Computed values

| Crystal | Symmetry | Method | Result |
|---|---|---|---|
| CsZnRhF<sub>6</sub> | Imma | DFT-r2SCAN | effective electron mass in the a direction 1.0 m₀; electron effective mass along b 12 m₀; electron effective mass along the c axis 18 m₀ |
| GaIrO4 | I41md | DFT-HSE06 | calculated minimum vertical gap between the valence and conduction bands 1.29 eV |
| Zr<sub>5</sub>CoRu<sub>4</sub> | P4/mmm | DFT-r2SCAN | logarithmic derivative of the magnetic moment with respect to volume 1.70; hydrostatic bulk modulus 177 GPa |
| CoTi3V2(PO4)6 | P1 | r2SCAN+U | elastic tensor component C<sub>45</sub> -0.6 GPa; elastic tensor component C<sub>46</sub> -0.7 GPa; elastic tensor component C<sub>56</sub> -2.6 GPa |
| CoAgZn<sub>6</sub> | P4/mmm | DFT-r2SCAN | saturation magnetisation μ_0M_s 0.14 T; DOS spin polarization at E<sub>F</sub> 4 % |
| laurionite-type lead hydroxyiodide | - | DFT-r2SCAN | unsigned quadrupole coupling constant (QCC) of I 124 MHz; max. NQR freq. (I) 37.2 MHz |
| SrRu<sub>2</sub>Sb<sub>2</sub> | I4/mmm | DFT-r2SCAN | Bader partial charge averaged over Sr sites 1.43 e; Bader partial charge averaged over Ru sites -0.56 e; Bader partial charge averaged over Sb sites -0.16 e |
| Lu2CuB4O10 | P21/c | r2SCAN+U | calculated minimum vertical gap between the valence and conduction bands 2.24 eV |
| Mg2Au4ZnSn | R-3m | DFT-r2SCAN | imaginary part of the interband dielectric function at 3 eV 6.5; imaginary part of the interband dielectric function at 5 eV 3.7 |
| LaPdPt<sub>2</sub>Al<sub>2</sub> | P-3m1 | DFT-r2SCAN | bare intraband plasma frequency ħω_p 5.08 eV; smallest principal value of unscreened ħω_p 3.71 eV; lowest volume plasmon energy E<sub>p</sub> 12.91 eV; −Re(ε)/Im(ε) at a wavelength of 633 nm 0.26; absorptance averaged over the solar spectrum in the opaque limit 35 %; light transmittance τ<sub>v</sub> of a 10 nm layer 26 % |
| Hf<sub>4</sub>Fe<sub>5</sub>Al | P4/mmm | DFT-r2SCAN | calculated band-gap energy (incl. SOC) 0.00 eV |
| Ti<sub>2</sub>NiP | P2<sub>1</sub>/m | DFT-r2SCAN | Ti 3d partial density of states at the Fermi level per eV per Ti atom 0.89; Ni 3d partial density of states at the Fermi level per eV per Ni atom 0.38; P 3p partial density of states at the Fermi level per eV per P atom 0.072 |
| RbLiNp<sub>2</sub>Se<sub>4</sub> | Cmcm | r2SCAN+rVV10 | EFG tensor eigenvalue V<sub>zz</sub> for Rb 1.42 ×10²¹ V/m²; η<sub>Q</sub>(Rb) 0.83; unsigned quadrupole coupling constant (QCC) of Rb 4.57 MHz; max. NQR freq. (Rb) 2.54 MHz; EFG tensor eigenvalue V<sub>zz</sub> for Li -0.058 ×10²¹ V/m²; η<sub>Q</sub>(Li) 0.26 |
| BaZr(BO<sub>3</sub>)<sub>2</sub> (barium zirconium borate) | R-3c | DFT-r2SCAN | rigidity modulus 35.9 GPa; Young's modulus 95.8 GPa; Poisson ratio 0.34; ρ 4.37 g/cm^3; hydrostatic bulk modulus 85.8 GPa; elastic anisotropy index Aᵁ 3.5 |
| NbPtGa | P6<sub>3</sub>/mmc | DFT-r2SCAN | occupation n_4p per Ga atom 2.4; DOS-weighted average of E − E<sub>F</sub> over occupied Ga 4p states -3.92 eV |
| RbMnSbCl<sub>6</sub> | P312 | r2SCAN+U+rVV10 | unsigned quadrupole coupling constant (QCC) of Mn 1.24 MHz; max. NQR freq. (Mn) 0.371 MHz; EFG tensor eigenvalue V<sub>zz</sub> for Sb 0.34 ×10²¹ V/m²; η<sub>Q</sub>(Sb) 0.03; unsigned quadrupole coupling constant (QCC) of Sb 4.49 MHz; max. NQR freq. (Sb) 1.35 MHz |
| C14H17N3O4S | P-1 | r2SCAN + SOC | spin splitting of the valence band 0.00 meV; valence-band linear Rashba/Dresselhaus spin-splitting coefficient 0.00 eV Å; conduction-electron spin splitting 0.00 meV; spin-splitting coefficient α<sub>CB</sub> 0.00 eV Å |
| CuZn<sub>2</sub>F<sub>6</sub> | P2<sub>1</sub>/c | DFT-r2SCAN | K<sub>0</sub> 64 GPa |
| Mg2Au4Ga | C2/m | DFT-r2SCAN | plasma energy ħω_p 6.38 eV; RMS Fermi velocity 10.2 ×10⁵ m/s; resistivity–mean free path product (ρλ) 13.0 ×10⁻¹⁶ Ω m²; lowest plasma frequency ω<sub>p</sub> 5.39 eV; maximum Drude plasma frequency 7.24 eV; ρλ product along the best axis 10.5 ×10⁻¹⁶ Ω m² |
| RbAgCmTe3 | Cmcm | r2SCAN+rVV10 | Cm-site μ<sub>spin</sub> magnitude (incl. SO coupling) 6.63 μB |
| Ca<sub>4</sub>Pd<sub>2</sub>Ag<sub>5</sub> | P2/m | DFT-r2SCAN | occupation n_4d per Pd atom 9.7; DOS-weighted average of E − E<sub>F</sub> over occupied Pd 4d states -2.84 eV; occupation n_4d per Ag atom 9.9; DOS-weighted average of E − E<sub>F</sub> over occupied Ag 4d states -4.94 eV |
| Cs<sub>2</sub>KCeCl<sub>6</sub> | Fm-3m | r2SCAN+U | net magnetization 0.1 μ_B/atom |
| Na<sub>3</sub>CaEu<sub>2</sub>BiSb<sub>2</sub> | Amm2 | r2SCAN+rVV10 | effective electron mass in the a direction 0.097 m₀; electron effective mass along the c axis 1.1 m₀; electron effective mass along b 2.7 m₀ |
| KTlGeSe<sub>3</sub> | C2/m | r2SCAN+rVV10 | m*<sub>h</sub>,b 0.63 m₀; valence-band hole effective mass at an angle of 3° to a 1.4 m₀; m* of holes at 3° from the normal to (001) 3.9 m₀ |